Calculated properties

Calculations on LiCa2RuO6 (I4/m) (+0.8% uniaxial strain along [110]) with hybrid DFT (HSE06) (remark: doubtful: the cells may differ in a second way, such as a distortion that only some of them made, so their differences needn't come from the stated change) yield a volume of 11.0 Å³/atom.
Calculations on rhombohedral thulium cesium telluride (TmCsTe2) (R-3m) (at the lattice parameters of TmTlTe2) with HSEsol yield a net magnetic moment of 0.50 μB/atom.
Calculations on monoclinic indium fluoride (In2F3) (C2/m) with DFT (PBEsol) yield a lowest optical phonon at the zone centre (negative if imaginary) of 47.47 cm⁻¹.
Calculations on hexagonal intermetallic YNi2Ga (P63/mmc) with hybrid DFT (HSE06) yield a density of states within about 0.2 eV of the Fermi level of 0.408 states/eV per atom.
With PET-OMat-S (machine-learned potential), we obtain for tetragonal intermetallic Ti6CrWFe4 (I4/mmm) an elastic constant C44 of 70.49 GPa, a Poisson's ratio (Hill average) of 0.302, a longitudinal speed of sound in a polycrystal of 6.017 km/s, a transverse speed of sound in a polycrystal of 3.205 km/s and an elastic Debye temperature of 445.3 K.
Calculations on Ca2Mg2AgAu3Zn2 (C2) (on the lattice of Sr2Mg2AgAu3Zn2) with v2-sregTM yield a calculated band gap of 0.00 eV.
With DFT (PBEsol), we obtain for Sr2LuFeO6 (Fm-3m) a lowest optical phonon at the zone centre (negative if imaginary) of -122.2 cm⁻¹.
Calculations on orthorhombic iridium copper carbide (IrCuC4) (Cmmm) with vdW-DF yield a calculated band gap of 0.00 eV.
With PET-OMat-S (machine-learned potential), we obtain for rhombohedral Al4InN8Sb3 (R3m) a lowest optical phonon at the zone centre (negative if imaginary) of -32.33 cm⁻¹.
With DFT (r2SCAN), we obtain for monoclinic silver indium fluoride (Ag5InF8) (C2/m) (remark: doubtful) a hole mass (harmonic mean over directions) of 5.822 m_e.
With WC, we obtain for orthorhombic intermetallic CaYIr2Ga (Imm2) a density of states within about 0.2 eV of the Fermi level of 0.543 states/eV per atom.
Calculations on monoclinic C22F14 (P21/c) with rVV10 yield a mean electron effective mass of 2.28 m_e.
With mBEEF, we obtain for hexagonal HIOSr (P63mc) a mean electron effective mass of 0.40 m_e.
Calculations on tetragonal intermetallic Hf5TiRh4 (P4/mmm) with optB88-vdW (remark: doubtful: it includes the strain energy of another functional's geometry) yield a formation energy of -0.71 eV/atom.
With DFT (PBEsol), we obtain for tetragonal barium yttrium manganese phosphide (BaYMn4P4) (P4/mmm) (external pressure of 6 GPa) a lattice constant a of 3.737 Å, a lattice constant c of 10.85 Å, a density of 6.247 g/cm³, a mean distance to the nearest neighbour of 2.385 Å, a shortest distance from Ba to its first shell of neighbours of 3.201 Å and a longest distance from Ba to its first shell of neighbours of 3.737 Å.
Calculations on rhombohedral intermetallic Ni2AuIn4 (R-3m) with DFT (PBEsol) yield a density of states within about 0.2 eV of the Fermi level of 0.482 states/eV per atom, a shear modulus (Hill average) of 29.10 GPa, a Young's modulus (Hill average) of 79.23 GPa, an elastic constant C11 of 119.5 GPa, an elastic constant C12 of 81.27 GPa and an elastic constant C13 of 79.45 GPa.
With DFT (r2SCAN), we obtain for TiCoCuAl (F-43m) a bulk modulus of 174 GPa.
Calculations on Li2CsAsI6 (R-3) with DFT (PBEsol) yield an elastic constant C13 of 4.64 GPa, an elastic constant C33 of 15.37 GPa, an elastic constant C44 of 3.61 GPa, a Poisson's ratio (Hill average) of 0.269, a longitudinal speed of sound in a polycrystal of 2.159 km/s and a transverse speed of sound in a polycrystal of 1.214 km/s.
Calculations on IrPtAg2Al4 (P4mm) with MS-PBEl yield a volume of 15.1 Å³/atom.
Calculations on monoclinic FLiO2Se (P21/m) with hybrid DFT (HSE06) yield a mean distance from the Li site to its 7 nearest neighbours of 2.419 Å.
With r²SCAN+D3(BJ), we obtain for monoclinic Hf2S2Se4V (Cm) ((001)-plane biaxial strain: +2%) a lattice constant a of 19.07 Å, a lattice constant b of 3.681 Å, a lattice constant c of 5.957 Å, a density of 6.260 g/cm³, a mean distance to the nearest neighbour of 2.533 Å and a shortest distance from Se to its first shell of neighbours of 2.489 Å.
With MVS, we obtain for tetragonal intermetallic NiPd2Fe (P4/mmm) ((001)-plane biaxial strain: -1%) a calculated band gap of 0.00 eV.
With DFT (r2SCAN), we obtain for CuIn6Sb2 (P-62m) (P-62m order with 42% unlike pairs) a density of 6.956 g/cm³, a mean distance to the nearest neighbour of 2.940 Å, a lattice constant a of 7.845 Å and a lattice constant c of 8.922 Å.
Calculations on trigonal lithium actinium antimonide (Li3AcSb2) (P-3m1) with N12-SX yield a calculated smallest direct gap of 0.965 eV and a hole mass (harmonic mean over directions) of 0.241 m_e.